Ir on Al's site in InAl3P4 [P-43m] (an ordered alloy) was studied in r2SCAN meta-GGA (remark: the spin is unsure), where its N_unpaired (q = +2) equals 0.0, its N_unpaired (q = +1) equals 1 and its Ir site-projected magnetic moment inside the PAW augmentation sphere, defect charge +1 equals 0.39 μ_B. A lanthanum dopant on a zinc site in MgZnSe2 [#115] (ordered alloy) was studied in r2SCAN+rVV10, where its N_unpaired (q = +1) equals 0.0 and its N_unpaired (q = 0) equals 1. Within r2SCAN meta-GGA, an iridium dopant on an yttrium site in bixbyite Y2O3 (lattice site of multiplicity 8 and Wyckoff letter a, bonded to 6 O, bond lengths averaging 2.28 Å) (remark: the spin is unsure) is found to have a N_unpaired (q = -4) of 0.0. Interstitial N in ZrSiO4 [I41/amd] was studied in r2SCAN meta-GGA (remark: the spin is unsure; a lower state may be missing), where its N_unpaired (q = +5) equals 0.0, its N_unpaired (q = +4) equals 1, its N_unpaired (q = +3) equals 0.0, its N_unpaired (q = +1) equals 0.0, its N_unpaired (q = 0) equals 1 and its N_unpaired (q = -1) equals 0.0. Fe on Zn's site in MgZn3Se4 [P-43m] (an ordered alloy) was studied in r2SCAN meta-GGA, where its N_unpaired (q = +1) equals 5, its N_unpaired (q = 0) equals 4, its Fe site-projected magnetic moment inside the PAW augmentation sphere, defect charge +1 equals 3.74 μ_B and its Fe site-projected magnetic moment inside the PAW augmentation sphere, defect charge 0 equals 3.45 μ_B. Ta on Ge's site in Ge4SeS3 [P-1] (an ordered alloy, on the 2i site with 3 S neighbours at a mean 2.44 Å) was studied in r2SCAN+rVV10 (remark: the spin is unsure), where its N_unpaired (q = +3) equals 0.0, its N_unpaired (q = +2) equals 1, its N_unpaired (q = +1) equals 2, its N_unpaired (q = -2) equals 1, its Ta site-projected magnetic moment inside the PAW augmentation sphere, defect charge +2 equals 0.61 μ_B and its Ta site-projected magnetic moment inside the PAW augmentation sphere, defect charge +1 equals 1.05 μ_B. A bromine dopant on an oxygen site in C-type Dy2O3 was studied in r2SCAN meta-GGA, where its N_unpaired (q = +1) equals 0.0 and its N_unpaired (q = 0) equals 1. Cr on Zn's site in Zn4SeS3 [P-43m] (an ordered alloy) was studied in r2SCAN meta-GGA, where its N_unpaired (q = +2) equals 2, its N_unpaired (q = +1) equals 3, its N_unpaired (q = 0) equals 4, its N_unpaired (q = -1) equals 5, its Cr site-projected magnetic moment inside the PAW augmentation sphere, defect charge +2 equals 2.15 μ_B and its Cr site-projected magnetic moment inside the PAW augmentation sphere, defect charge +1 equals 2.77 μ_B.